DFT results

Formula & Symmetry & System & Method & Defect formation energy [eV] \\
\hline
orthorhombic Mn$_{3}$N & Amm2, #38 & neutral Mn-site vacancy (VMn), 4c site (0.32, 0, 0.39), under Mn-rich conditions & r²SCAN & 1.9 \\